First-principles data

| formula | case | functional | remark | shortest bond length C-C [Å] | longest bond length C-C [Å] | bond length C-Hf [Å] | height above the adsorbate-free surface's top heavy atom [Å] |
|---|---|---|---|---|---|---|---|
| silanol-terminated SiO₂ (α-cristobalite, (101) face) with 4.9 single ≡Si–OH sites per nm² | C atom (in C12H14Hf; bonded to 3 C and Hf; one of 2 alike) of the adsorbed product of the step O-Hf(MeCp)2(OMe)* + H → O-Hf(MeCp)2* + MeOH (earlier: Hf(MeCp)2Me(OMe) binds at O-H and loses Me as CH4), coverage 0.61 per nm² | r2SCAN+rVV10 | the product may have lower forms | 1.42 | 1.50 | 2.53 | 2.0 |